crystal; system; theory; remark; result
a-Ga-Zn-O (cation ratio Ga:Zn = 1:1); "O atom (neighbours Ga at 1.92 Å (which has 4 O), Ga at 1.92 Å (4 O), Zn at 2.14 Å (4 O), Zn at 2.15 Å (5 O); 5.27 Å from the defect) at an O vacancy holding one H (charge 0; as H on metal; the missing O was bonded to 2 Ga and 1 Zn; nearest metals Ga at 1.9 Å, Ga at 2.0 Å, Zn at 3.4 Å, Ga at 3.7 Å and Ga at 3.7 Å)"; r2SCAN meta-GGA; "a learned potential made the glass; this form is never the stable one in HSE06"; "Ns↑ − Ns↓ in the atom's PAW sphere 0.009 electrons; p-projected spin density integrated over the atomic PAW sphere 0.039 electrons"
AlH3(N(CH3)3) adsorbed on Al/Ni-terminated NiAl(110) precovered with 0.6 iPr-amd per nm²; 1.64 nm² cell, iPr-amd: N,N'-diisopropylacetamidinate; rev-vdW-DF2; "this method missed its lab check on clean surfaces; the clean surface's cell may differ in width"; change in adsorption energy relative to the clean surface (positive = weaker binding) 0.04 eV